DFT results

C4GeSi4Ta (space group Cm); r²SCAN+SOC (remark: doubtful: it includes the strain energy of another functional's geometry); heat of formation 0.08 eV per atom
As2Au2Cs3K (space group Pm); r²SCAN+D4 (remark: doubtful: it includes the strain energy of another functional's geometry); heat of formation -0.58 eV per atom
B2Co3In2 (space group Cmmm); OFR2 (remark: doubtful: it includes the strain energy of another functional's geometry); heat of formation -0.03 eV per atom
Ba2SSe7Sr2Ti2 (space group P1); HSE06 hybrid DFT; heat of formation -1.88 eV per atom
CsLiO2Zn (space group I-4m2); r2SCAN meta-GGA; heat of formation -1.68 eV per atom
La2SeSn (space group P4/mmm); r²SCAN+SOC; heat of formation -1.60 eV per atom
CHf3O2 (space group I4/mmm); SevenNet-l3i5 (machine-learned potential); heat of formation -1.84 eV per atom
Hg4CdS3Se2 (space group I4mm); r²SCAN+SOC; heat of formation -0.21 eV per atom
NbSi6TaV (space group P2); r²SCAN+SOC; heat of formation -0.46 eV per atom
Al8NP7 (space group P-4m2); DFT-LDA (remark: doubtful: it includes the strain energy of another functional's geometry); heat of formation -0.66 eV per atom
In6ScZr (space group P4/mmm); r2SCAN meta-GGA; heat of formation -0.35 eV per atom
HfOSc (space group P4/nmm); HSE06 hybrid DFT; heat of formation -1.94 eV per atom